First-principles data

When La₂Bi (space group I4/mmm) (element: F) is calculated with DFT-r2SCAN, the mean binding energy of F in the voids is 5.46 eV per atom, the swelling on filling with F is 5.1 %, the F atoms taken up per formula unit is 1, the energy above rivals once filled with F is 125 meV per atom and the mean binding energy of the F that fills it is 5.46 eV.

When La₅SbSe₄ (space group I4/mmm) (element: F) is calculated with DFT-PBE, the mean binding energy of F in the voids is 4.76 eV per atom, the swelling on filling with F is 8.6 %, the F atoms taken up per formula unit is 4, the energy above rivals once filled with F is 74 meV per atom and the mean binding energy of the F that fills it is 4.76 eV.

We ran r²SCAN+rVV10 on Ac₅SbSe₄ (space group P6₃/mmc) (element: F) and found that its mean binding energy of F in the voids is 5.95 eV per atom, its swelling on filling with F is 3.6 %, its F atoms taken up per formula unit is 2, its mean binding energy of the F that fills it is 5.95 eV and its size of the change of volume for each F atom added is 6.0 Å³.

We ran DFT-r2SCAN on SrGe (strontium monogermanide) (space group Pnma) (element: F) and found that its mean binding energy of F in the voids is 5.60 eV per atom, its swelling on filling with F is 9.9 %, its F atoms taken up per formula unit is 1 and its energy above rivals once filled with F is 73 meV per atom.